{"compound": "BiInTi6", "space_group": "Pm-3", "system": "(211) surface plane", "method": "r²SCAN", "remark": "on (211), next to Ti", "Ea(CO2* dissociation, r2SCAN) [eV]": 0.19, "r2SCAN dissociative adsorption energy of CO2 (adjacent fragments) [eV]": -5.92, "r2SCAN TS energy for CO2 dissociation relative to the gas-phase molecule and clean surface [eV]": -3.77}